{"formula": "O2/Ir(111) (strain ε = -3%, θ_O = 3/8 ML, O distant from the pair)", "xc": "PET-MAD (a learned potential)", "O2 dissociation barrier [eV]": 0.00, "O2 dissociative adsorption energy [eV]": -3.62}
{"formula": "O2 on 3/4 ML O/Ru(0001) under +2% lattice strain", "xc": "the mean of r2SCAN and BEEF-vdW", "O2 dissociation barrier [eV]": 0.065, "O2 dissociative adsorption energy [eV]": -3.35, "work function before O2 arrives [eV]": 6.50}
{"formula": "O2 on pristine Rh(111)", "xc": "the mean of r2SCAN and BEEF-vdW", "O2 dissociation barrier [eV]": 0.00, "O2 dissociative adsorption energy [eV]": -3.86, "work function before O2 arrives [eV]": 5.24}
{"formula": "O2 on the (0001) face of rhenium with 3/8 of a monolayer of O adatoms at sites neighboring the pair", "xc": "the mean of r2SCAN and BEEF-vdW", "O2 dissociation barrier [eV]": 0.00, "O2 dissociative adsorption energy [eV]": -6.02, "work function before O2 arrives [eV]": 5.53}
{"formula": "O2 on 3/4 ML O/Os(0001) under -1.25% lattice strain", "xc": "r2SCAN (VASP)", "O2 dissociation barrier [eV]": 0.91, "O2 dissociative adsorption energy [eV]": -2.21, "work function before O2 arrives [eV]": 6.08}
{"formula": "O2 on pristine Au(111)", "xc": "r2SCAN (our DFT code)", "O2 dissociation barrier [eV]": 1.4, "O2 dissociative adsorption energy [eV]": -0.384, "work function before O2 arrives [eV]": 5.31}